Computed values

Within r2SCAN, a Zn atom (bonded to 4 O; 3.91 Å from the defect) at interstitial H (charge -1; as H on metal; nearest metals In at 1.9 Å, In at 2.1 Å, Ga at 3.1 Å, Zn at 3.3 Å and Zn at 3.5 Å) in reduced-density amorphous InGaZnO4 (ρ = 5.24 g cm⁻³) (remark: not checked against measurements; a learned potential made the glass; usually not the lowest form at this charge; without the cell's charged background, about 0.2 eV higher per unit of positive charge; with the core hole its sign may differ) is found to have a Zn 1s XPS binding energy shift (initial-state approximation) referenced to the mean of all Zn sites in the defect-free film of 0.02 eV and a ΔE_B(Zn 1s, initial state) with respect to the same site in the defect-free cell of 0.09 eV.